Calculations on Pb2CdO2BrCl (No. 2) with DFT-LDA yield an average electron effective mass of 0.43 mₑ.

Calculations on the (10-10) surface of MnSn (P6/mmm) (7.7 Å film) with DFT (PBEsol) yield a total magnetic moment per atom of 1.30 Bohr magnetons per atom.

With MACE-MPA-0 (machine-learned potential), we obtain for Mg2ZnBN3 (No. 139) a volume per atom of 10.8 Å³/atom.

With HSE06 hybrid DFT, we obtain for the (100) face of U2Ru2Sn (No. 127) (3.7 Å film) (remark: doubtful: it includes the strain energy of another functional's geometry) a surface energy σ of 1.69 J m-2.

With r2SCAN+D3(BJ)-ATM, we obtain for a gold-for-silver substitution (Au(Ag)) (site 1 of 2) in PtAg3 (No. 139) (1 in 24) an electronic density of states near the Fermi level (within about 0.4 eV) of 0.268 states/eV per atom.

With DFT-LDA, we obtain for the (010) face of Sn2Si5C (No. 8) (9.6 Å film) an electronic density of states near the Fermi level (within about 0.2 eV) of 0.249 states/eV per atom.

Calculations on a hafnium-for-zirconium substitution (Hf(Zr)) in Sc3ZrSn2 (No. 115) (1 in 4) with vdW-DF2 (remark: doubtful: it includes the strain energy of another functional's geometry) yield an energy of substitution of 0.28 eV.

With PBEsol+D3(BJ), we obtain for Pb2CGe (R3m) an electronic density of states near the Fermi level (within about 0.2 eV) of 0.246 states/eV per atom and an average Fermi velocity of 5.602 10⁵ m/s.

Calculations on the (101) face of Hf2Rh2In (No. 127) (10.3 Å film) with HSE06 hybrid DFT (remark: doubtful: it includes the strain energy of another functional's geometry) yield a surface energy σ of 1.85 J m-2.

With DFT-LDA, we obtain for RuPd5Pt3 (No. 44) (remark: doubtful) an electronic density of states near the Fermi level (within about 0.4 eV) of 1.618 states/eV per atom and a largest local magnetic moment (spin contribution) of 0.000 Bohr magnetons.

With r2SCAN meta-GGA, we obtain for the (11-20) surface of Mg4Rh2SnGe (P-6m2) (4.4 Å film) an electron work function of 3.90 eV.

Calculations on the (010) face of VNiGe (No. 62) (5.4 Å film) with DFT (PBEsol) (remark: doubtful) yield a surface energy σ of 2.47 J m-2.